Calculated properties

PW6B95-D3(BJ)//ωB97X-D3(BJ) run on the gas-phase ligand exchange Cu(acac)2 + SiH2Cl2 → CuH(acac) + SiHCl2OC(CH3)(CHC(CH3)(O)), acac: acetylacetonate (remark: not checked against measurements; the saddle lies below the separated products) finished: activation enthalpy at 298 K (from separated reactants, doublet path) = 38.4 kJ/mol
r2SCAN meta-GGA run on Ga at the Σ5 (210)[001] symmetric tilt grain boundary in fcc Al, substituting on the most open Al site, one solute atom per 0.89 nm² (remark: this method missed its lab check) finished: segregation energy from a substitutional site in bulk Al (negative if bound) = -0.15 eV
harmonic transition-state theory on rev-vdW-DF2 run on CHNH₂(a) → CHNH(a) + H(a) on NiSi(111)-Ni/Si (remark: this method missed its lab check on barriers) finished: log10 of the forward rate constant in s⁻¹ (200 °C) = 4.6, log10 of the forward rate constant in s⁻¹ (300 °C) = 6.1, log10 of the forward rate constant in s⁻¹ (400 °C) = 7.2, log10 of the backward rate constant in s⁻¹ (300 °C, per site at unit coverages) = 2.1
r2SCAN-D4//ωB97X-D3(BJ) run on gas-phase dissociative electron attachment e⁻ + Ir(C4H6) → Ir⁻ + 1,3-C4H6, ligand: butadiene (remark: not checked against measurements) finished: thermochemical threshold energy at 0 K = 0.93 eV
HSE06 (partly with r2SCAN force constants) + T-matrix and Boltzmann transport run on alpha-Al2O3 (R-3c), P on Al's site, charge -2, P relaxed off the site, no free-carrier scattering, 1e20 defects/cm³ (remark: the same calculation in r2SCAN missed its lab check on dopants that give free carriers; the defect's scattering is probably a little low) finished: lattice thermal conductivity at 300 K (perpendicular to c) = 24.9 W/(m K), lattice thermal conductivity at 300 K (along c) = 25.5 W/(m K)
r2SCAN meta-GGA run on a-InGaZnO₄ model prepared by cooling at 270 K/ps, Ga atom (bonded to 4 O; 2.61 Å from the defect) at interstitial H (charge -1; as H on metal; nearest metals Zn at 1.6 Å, Ga at 2.4 Å, Ga at 2.6 Å, Zn at 3.3 Å and Zn at 3.4 Å) (remark: not checked against measurements; a learned potential made the glass; usually not the lowest form at this charge; includes a lasting rearrangement of the glass; without the cell's charged background, about 0.2 eV higher per unit of positive charge; with the core hole its sign may differ) finished: initial-state Ga 1s binding-energy shift (relative to its element's mean in the defect-free film) = 0.03 eV, initial-state Ga 1s binding-energy shift (relative to the same atom without the defect) = -0.13 eV
r2SCAN on HSE06 geometries run on wurtzite AlN (P63mc), vacancy of Al next to interstitial H, charge -1, spin 1/2, about Cs symmetry finished: net spin on all the Al atoms = 0.00 electrons, net spin on all the H atoms = 0.00 electrons, net spin on all the N atoms = 0.99 electrons
collision theory for hard spheres 5 Å across run on WO₂Cl₂ + Al(CH₃)₃ → WO₂(CH₃)Cl + Al(CH₃)₂Cl (gas-phase ligand exchange) (remark: not checked against measurements; no saddle was found, and the real rate may be far lower; one step's saddle wasn't found in DFT) finished: log10 of an upper bound on the rate constant in cm³ molecule⁻¹ s⁻¹ (100 °C, high-pressure limit) = -9.5, log10 of an upper bound on the rate constant in cm³ molecule⁻¹ s⁻¹ (200 °C, high-pressure limit) = -9.5, log10 of an upper bound on the rate constant in cm³ molecule⁻¹ s⁻¹ (300 °C, high-pressure limit) = -9.4, log10 of an upper bound on the rate constant in cm³ molecule⁻¹ s⁻¹ (400 °C, high-pressure limit) = -9.4
r2SCAN+rVV10 run on atomic Cl adsorbed on bare monoclinic ZrO₂(001), coverage 0.93 per nm² (remark: the surface is metastable, as it has a lower form; a bond of the surface opens) finished: shortest bond from adsorbate Cl to surface Zr = 2.53 Å
HSE06 on r2SCAN+rVV10 geometries run on isolated slab with 8 metal-atom layers built from bulk P21/c HfO₂ in the (1̄01) orientation, with 1 × (O added as a peroxide) on each face per 35 Å² cell (remark: not checked against measurements; the k-mesh can miss a band edge) finished: ionisation energy (mean of both faces) = 8.21 eV, electron affinity (mean of both faces) = 3.37 eV, calculated band gap (counting any surface states) = 4.83 eV
rev-vdW-DF2 run on on Ir(111), the step SiH₃OC(CH₃)(CHC(CH₃)(O))(a) → acac(a) + SiH₃(a), acac: acetylacetonate (remark: this method missed its lab check; a lower, chelated state may have been missed; the path may rise further; the barrier may be far too high, as the path may not begin at the reactant's lowest pose; it probably has a faster way to split; only an estimate, as no saddle converged; further bonds break past the saddle) finished: activation barrier from the adsorbed reactant = 0.64 eV
optB88-vdW//r2SCAN+rVV10 run on pristine (100) surface of TiN, reaction [C4H9S]* + WCl5 → Cl* + [C4H9S]WCl4 at a full inhibitor layer of butanethiol (bound by BuSH → C4H9S* + ½ H2; 5.6 per nm²), less one molecule per cell,, 1.78 nm² cell (remark: not checked against measurements; from a constrained structure, not a true saddle; the reference layer relaxed to a lower form; the top may be a constrained point on the way into the layer) finished: transition-state energy (relative to the separated reactants) = 0.09 eV